First-principles data

Compound & Symmetry & Method & Unit-cell edge length a [Å] & Cell length b [Å] & c [Å] & Calculated density [g/cc] & Average nearest-neighbor distance ⟨d$_{NN}$⟩ [Å] & Closest atom–atom distance [Å] \\
\hline
GeNbNi$_{2}$ & Pmmn, orthorhombic & DFT (PBE) & 3.980 & 5.140 & 5.325 & 8.625 & 2.501 & 2.440 \\